DFT results

Within DFT (PBE), Rb2YIO6 (space group #225) is found to have a volume per atom of 15 Å³/atom.
AuNbI6 (space group C2/c) was studied in r2SCAN+rVV10, where its volume per atom equals 39 Å³/atom.
MgBeC (space group F-43m) was studied in DFT (PBE), where its volume per atom equals 10 Å³/atom.
Li7AsTe2 (space group #194) was studied in r2SCAN+rVV10, where its volume per atom equals 20 Å³/atom.
Within DFT (r2SCAN), LaNiAs (space group #194) is found to have a volume per atom of 21 Å³/atom.
Within DFT (r2SCAN), ReCoIr4 (space group #38) is found to have a volume per atom of 14 Å³/atom.
MnGaF6 (space group #10) was studied in r2SCAN+U, where its volume per atom equals 13 Å³/atom.
Al2O(CN2)2 (space group P63/mmc) was studied in DFT (r2SCAN), where its volume per atom equals 10 Å³/atom.